With TASK, we obtain for a (110)-cut slab of SrTcO₃ (about 10 Å thick (on the ordered crystal's own axes)) a VBM depth below vacuum of 3.54 eV.
With r2SCAN meta-GGA, we obtain for a (112̄0)-cut slab of RuCo₂PtAl₄ (about 8 Å thick ({110} on the underlying cubic axes)) (remark: doubtful) a near-Fermi-level density of states (DOS, window half-width ≈ 0.2 eV) of 0.509 states/eV per atom.
With r2SCAN meta-GGA, we obtain for trigonal Ag₃AlGa₂S₆ (P31m) a Debye temperature from elastic constants of 287.4 K.
With r2SCAN meta-GGA, we obtain for the (11-20) surface of Zr2PbC (P63/mmc) (5.1 Å film) a computed band gap of 0.00 eV.
Calculations on a neutral Hf vacancy (14-fold site) in tetragonal Hf₂Zr₂O (P4/mmm) (40-atom cell) with r2SCAN+SOC yield a near-Fermi-level density of states (DOS, window half-width ≈ 0.4 eV) of 0.773 states/eV per atom.
Calculations on tetragonal GaGe₂Bi(110) surface (I4̄2d) (8.5 Å film) with HSEsol yield a computed band gap of 0.00 eV.
With PET-MAD-S 1.6 (machine-learned potential), we obtain for a neutral Pd vacancy (next to 4 Nb and 8 Pd) in tetragonal Nb₄Pd₅ (I4/mmm) (27-atom cell, Pd-rich) an energy of formation of 1.92 eV.
With DFT (PBEsol), we obtain for monoclinic La₃PtCu (C2/m) a volume of 26.7 Å³/atom.